We ran PBEsol at r²SCAN's lattice on a Sc–Be defect pair (Sc_Ga–Be_i) in hexagonal gallium(III) nitride (charge +2, Cs symmetry, local vibrational mode: the 3rd highest of 7, mostly of atoms other than the defect's Be, in a phonon gap) (remark: its lab check passed, but had no case like this) and found that its harm. freq. is 492 cm^-1.

We ran rev-vdW-DF2 on the band of the umbrella of CH3 bonded to Si (3 modes per cell) at the reacting site after the step SiMe3(NMe2) → SiMe3* + NMe2* on bare hexagonal-structure La2O3(0001) slab (1.2 nm² cell) (remark: such values missed their lab check in r2SCAN+rVV10; the product may have lower forms) and found that its intensity-weighted centroid of the harmonic frequencies is 1243 cm^-1.

When the oxidation of the Si–Si bond in the silicon cluster model SiF3-SiH2OH by HO2⁻ in aqueous solution (3 further explicit waters, etchant at 1 mol/L, multistep oxidation) is calculated with ωB97M-V/SMD//B3LYP-D4 (remark: this method missed its lab check; the change with temperature is unreliable), the ΔG‡ at 80 °C (maximum rise in G from the reactants or any prior on- or off-path minimum) is 67.2 kJ/mol and the log10 k (Eyring, per bond, k in s⁻¹, 80 °C, 1 M etchant) is 2.9.

When a Ti–vacancy defect pair (Ti_Ga–Va_Ga) in beta-gallium(III) oxide (in its lowest form at each charge) is calculated with HSE (remark: not checked against measurements), the relaxation volume in charge state 0 is -3.2 Å^3.

We ran r²SCAN with HSE06 band edges on In on Ti's site in rhombohedral BaTiO3 (R3m) (with the pure elements as reservoirs) (remark: not checked against measurements) and found that its formation energy (EF = Eg/2) is 5.46 eV and its most stable charge state with the Fermi level at midgap is -1 e.

We ran HSE on H at an interstitial site (H_i) in h-boron nitride (P6_3/mmc, No. 194) (net spin 1 μB at charge 0 and 0 μB at charge -1) (remark: one charge is never the lowest (negative U); such energies were too low in their lab check) and found that its vertical optical emission energy, conduction band to defect, charge 0 before capture is 1.95 eV, its E_abs for electron photoemission to the conduction band from q = -1 (vertical) is 3.89 eV, its vertical photoluminescence energy for hole capture at charge -1 is 1.65 eV and its vertical photoionisation energy for hole release from charge state 0 is 3.60 eV.

When HCOO adsorbed on (111)-oriented rhodium after prior adsorption of 1.3 C₅H₅ groups per nm² (1.57 nm² cell) is calculated with rev-vdW-DF2 (remark: this method missed its lab check on clean surfaces; the clean surface's cell may differ in width), the change in adsorption energy relative to the clean surface (positive = weaker binding) is -0.12 eV.

We ran HSE on Re on the Y site (Re_Y) in YAl3N4 (yttrium aluminum nitride) (Cm, No. 8) (an ordered alloy) (remark: a charge may not be stable) and found that its minimum stable charge state is -2 e.